Computed values

At the DFT (LDA) level, BaAuGe3 (I4mm) shows a density of electronic states g(E) within roughly 0.2 eV on either side of the Fermi level of 0.239 states/eV per atom.
According to HSE12s, Cu2Al3 (P-3m1) has a density of electronic states g(E) within roughly 0.2 eV on either side of the Fermi level of 0.200 states/eV per atom.
According to mBEEF, Sc3As2S (P-3m1) has a density of electronic states g(E) within roughly 0.2 eV on either side of the Fermi level of 0.303 states/eV per atom.
At the BEEF-vdW level, W2CuAl (Pmmm) shows a density of electronic states g(E) within roughly 0.2 eV on either side of the Fermi level of 0.484 states/eV per atom.